Computed values

compound	space group	case	method	result
Ti2Sn	I4/mmm	+2.4% shear strain between [001] and [100]	r2SCAN+SOC	density of states within about 0.2 eV of the Fermi energy 1.070 states/eV per atom; mean Fermi speed 1.871 10⁵ m/s; E_strained − E_unstrained 3.144 meV atom⁻¹; τ_shear 2.301 GPa
tetragonal Fr2GeCl4	I4/mmm	-	HSE06	theoretical smallest valence-to-conduction band gap at the same k-point 2.404 eV